Compound; Symmetry; Theory; Remark; Result
SmPd3Al9 intermetallic; #155; DFT (r2SCAN); -; volume 17.6 Å³ per atom
W2Si2O7; #12; r²SCAN+U; -; "maximum local magnetic moment 1.53 μ_B; net magnetization 0.00 T; energy change from FM to the most stable non-FM ordering -19 meV per magnetic atom"
lanthanum cobalt arsenide LaCo2As3; #4; r²SCAN+rVV10; the magnetic order is undecided; total magnetic moment per atom 0.11 μB/atom
lithium calcium nickel nitride LiCa6Ni5N6; #10; DFT (r2SCAN); -; volume 14.8 Å³ per atom
Sc3Fe2 intermetallic; #213; DFT (r2SCAN); -; B0 70 GPa
potassium chromium manganese hydride KCr3MnH12; #1; hybrid DFT (HSE06); -; computed band gap 1.73 eV
CsSbO2; C2/c; DFT (r2SCAN); -; total magnetic moment per atom 0.00 μB/atom
nickel scandium oxide Ni2Sc2O5; #2; r²SCAN+U; -; E_f -2.68 eV/atom
BaAg2Te2O8; P1; DFT (r2SCAN); -; "calculated density 5.97 g/cm3; cohesive energy 3.93 eV/atom"
MgBe(SeO4)2; #81; DFT (r2SCAN); -; "shear modulus G 14 GPa; Young's modulus 35 GPa"
Ba3NiO5; I4/mcm; DFT (r2SCAN); -; volume 17.0 Å³ per atom
Y2NbPd9; P4/mmm; DFT (r2SCAN); -; "calculated density 10.31 g/cm3; decomposition energy (negative if stable) -10 meV/atom; cohesive energy 5.04 eV/atom; total DOS at the Fermi energy 0.14 per eV per atom"